Calculations on a sheet of HfVSe3Te (space group Cm, No. 8) (1 layer) with HISS (remark: doubtful: this k-mesh is coarse for a metal) yield a work function of 6.2 eV. With r²SCAN, we obtain for a (11-20) film of SrRh2Zn (about 11 Å thick (on the ordered crystal's own axes), with Ru for the outermost Rh) a work function of 3.8 eV. Calculations on the TiNbMo (11-20) surface (space group P3m1, No. 156) (8.9 Å film) with optB88-vdW yield a work function of 4.1 eV. With r²SCAN, we obtain for a (100) film of Au2InSn (about 8 Å thick ({11-20} on the underlying hexagonal axes)) a work function of 4.5 eV. With BEEF-vdW, we obtain for the Ti2TaNb8 (100) surface (space group C2/m, No. 12) (11.6 Å film) a work function of 3.7 eV. With r²SCAN, we obtain for the neutral germanium vacancy (V(Ge)) in a sheet of NbGeTe4 (36-atom cell) (remark: doubtful) a work function of 4.6 eV. With HSE06, we obtain for the V5Cr4Zn (110) surface (space group P4/mmm, No. 123) (4.1 Å film) a work function of 4.6 eV. Calculations on the LaCuAlSi2 (100) surface (space group I-4m2, No. 119) (6.1 Å film) with PBEsol yield a work function of 3.9 eV. Calculations on the RuRhTe4 (010) surface (space group P2_1/c, No. 14) (12.8 Å film) with r²SCAN yield a work function of 4.5 eV. Calculations on the (10-10) surface of Sc3CuZn3Si2 (space group P-62m) (11.1 Å film) with HSE06 yield a work function of 3.4 eV. Calculations on the Zr3Pt2AuAl3 (10-10) surface (space group P-62m, No. 189) (17.7 Å film) with r²SCAN yield a work function of 3.6 eV. With r²SCAN, we obtain for the Pd7Al3 (110) surface (space group C2/m, No. 12) (15.4 Å film) a work function of 4.6 eV. With PBEsol, we obtain for a (110) film of Ta2AuAl (about 8 Å thick) a work function of 4.6 eV. Calculations on the (100) surface of Sr8Ca (space group I4/mmm) (12.4 Å film) with r2SCAN+rVV10 yield a work function of 2.7 eV. With LDA, we obtain for the ScTa2Ru (010) surface (space group Immm, No. 71) (9.0 Å film) a work function of 4.5 eV. Calculations on the Co2PtNi (100) surface (space group I4/mmm, No. 139) (5.4 Å film) with HSE06 (remark: doubtful: the cells may be in different spin or electronic states, so their differences needn't come from the stated change) yield a work function of 4.5 eV. With LDA, we obtain for the ScRu4Sn6 (100) surface (space group I-42m, No. 121) (10.2 Å film) a work function of 4.3 eV. Calculations on the ZrTiSn (100) surface (space group I4/mmm, No. 139) (7.9 Å film) with GAM yield a work function of 3.9 eV. With r²SCAN, we obtain for the Sr2CaAu (110) surface (space group Pnma, No. 62) (9.4 Å film) a work function of 2.6 eV. With PBEsol, we obtain for the (101) surface of NiAu (space group P4/nmm) (10.4 Å film) a work function of 5.0 eV. With r²SCAN, we obtain for the Ti2NbSn (110) surface (space group Cmcm, No. 63) (10.4 Å film) a work function of 4.2 eV. Calculations on the (001) surface of K3WS4 (space group I-43m) (11.4 Å film) with r²SCAN yield a work function of 3.1 eV. Calculations on the (10-10) surface of Mg3Ir2PdIn3 (space group P-62m) (13.3 Å film) with r²SCAN yield a work function of 4.1 eV. With HSE06, we obtain for the Co2Hf3Ge4 (010) surface (space group C2/m, No. 12) (6.0 Å film) (remark: doubtful) a work function of 4.3 eV. With PBEsol, we obtain for the (110) surface of CaAuInGa (space group Cmc21) (12.5 Å film) a work function of 3.1 eV. With rev-vdW-DF2, we obtain for the Sc5CN4 (001) surface (space group I4/m, No. 87) (9.0 Å film) a work function of 4.4 eV. Calculations on the WCo2Al (110) surface (space group P4/mmm, No. 123) (7.6 Å film) with r²SCAN yield a work function of 4.8 eV. With PBEsol, we obtain for the Zr2VCo3 (10-10) surface (space group P6_3/mmc, No. 194) (13.0 Å film) a work function of 3.7 eV. With PBEsol, we obtain for the neutral tellurium vacancy (V(Te)) in a sheet of ordered Hf0.5Zr0.5STe (36-atom cell) (remark: doubtful) a work function of 4.9 eV. Calculations on a sheet of Pt4SSe4Te3 (space group Pm) (2 layers) with HISS (remark: doubtful) yield a work function of 4.3 eV. With r²SCAN, we obtain for the MgAg5Ga6 (010) surface (space group C2/m, No. 12) (8.8 Å film) a work function of 4.3 eV. Calculations on the SrRhCoSi2 (100) surface (space group I-4m2, No. 119) (4.0 Å film) with HSE06 yield a work function of 3.8 eV.